Computed values

* Bi2 Se1 Te2, nanosheet: hybrid DFT (HSE06) VBM depth below vacuum 5.78 eV
* indium monoselenide, nanosheet, two layers, turned 180°, Se over Se: hybrid DFT (HSE06) VBM depth below vacuum 6.18 eV
* platinum diselenide, nanosheet, two layers, turned 180°, Se over a deeper Se: r2SCAN+rVV10 (remark: doubtful) VBM depth below vacuum 5.21 eV
* molybdenum ditelluride, nanosheet: MS2 VBM depth below vacuum 5.01 eV
* BP, sheet: hybrid DFT (HSE06) VBM depth below vacuum 5.41 eV
* WS2, sheet, two layers, parallel, S over S: hybrid DFT (HSE06) VBM depth below vacuum 6.07 eV
* WSeTe, sheet, two layers, parallel, Te over Se: HSE06@PBE (remark: doubtful) VBM depth below vacuum 5.46 eV
* ZrSeTe, sheet, two layers, parallel, Te over Se: PBE+D3(BJ) (remark: doubtful: the smearing may have much effect on the result) VBM depth below vacuum 5.27 eV
* PtO2, sheet: DFT-PBE VBM depth below vacuum 6.95 eV
* tin(IV) sulfide, nanosheet, two layers, turned 180°, S over S: DFT (LDA) VBM depth below vacuum 6.92 eV
* zirconium(IV) sulfide, nanosheet, two layers, turned 180°, S over S: DFT (r2SCAN) VBM depth below vacuum 6.70 eV
* Pt1 S1 Se1, nanosheet, two layers, turned 180°, Se over Se: DFT (r2SCAN) (remark: doubtful) VBM depth below vacuum 6.13 eV